1T-HfTe2 in P-3m1, Zn substituting for Hf, 1 in 9 | r2SCAN (remark: doubtful: it includes the strain energy of another functional's geometry) | substitution energy E_sub: 3.3 eV
tetragonal Nb₂In in I4/mmm, no. 139, chromium at the niobium position, substituted fraction x = 1/18 | TM (remark: doubtful: it includes the strain energy of another functional's geometry) | substitution energy E_sub: 0.7 eV
rhombohedral K₂SrBe₂F₈ in R-3m, no. 166, aluminum at the beryllium position, substituted fraction x = 1/8 | PBEsol | substitution energy E_sub: 3.1 eV
hexagonal ordered W₀.₇₅Mo₀.₂₅Se₂ in P-6m2, no. 187, tellurium at the selenium position (site 4 of 4), substituted fraction x = 1/24 | r2SCAN+D3(BJ) | substitution energy E_sub: 0.9 eV
WMoSe2Te2 in P-3m1, V substituting for W, 1 in 6 | mBEEF (remark: doubtful: it includes the strain energy of another functional's geometry) | substitution energy E_sub: -0.5 eV
tetragonal MgGeP₂ (magnesium germanium phosphide) in I-42d, no. 122, cadmium at the germanium position, substituted fraction x = 1/8 | PET-MAD-S 1.6 (machine-learned potential) | substitution energy E_sub: 1.6 eV
trigonal Y₃NiIn₂Ga₃ in P31m, no. 157, aluminum at the gallium position, substituted fraction x = 1/9 | r2SCAN+SOC (remark: doubtful: it includes the strain energy of another functional's geometry) | substitution energy E_sub: -0.1 eV
tetragonal ScPt₂Ag in I4/mmm, no. 139, copper at the silver position, substituted fraction x = 1/8 | HSE06 | substitution energy E_sub: -0.3 eV
monoclinic Au₄In₅Sn₃ in Cm, no. 8, aluminum at the indium position (site 3 of 5), substituted fraction x = 1/15 | r2SCAN+SOC (remark: doubtful: it includes the strain energy of another functional's geometry) | substitution energy E_sub: 0.0 eV
tetragonal La₂PtN₂ in I4/mmm, no. 139, phosphorus at the nitrogen position, substituted fraction x = 1/10 | PBEsol | substitution energy E_sub: 1.0 eV
tetragonal TaIr₂Cu in I4/mmm, no. 139, palladium at the iridium position, substituted fraction x = 1/16 | HSE06 | substitution energy E_sub: -0.1 eV
tetragonal CuAsO₄ in I-4, no. 82, zinc at the copper position, substituted fraction x = 1/4 | PET-OMat-S (machine-learned potential) | substitution energy E_sub: -1.2 eV